Si vacancy near the SiO2/relaxed Si0.25Ge0.75(001) interface, 1.0 Å into the Si0.25Ge0.75 from interface 1, at a site bonded to 1 Ge + 1 O + 2 Si; r²SCAN (remark: one site in one model; one charge is only metastable; the defect moves or rebonds away from this site; includes a wider rearrangement of the stack; its rebonding leaves an atom further out short of a bond; not converged with the cell's size; the same calculation in HSE06 missed its lab check); thermodynamic charge transition level ε(-2/-3) referenced to the Si0.25Ge0.75 valence band maximum: 1.51 eV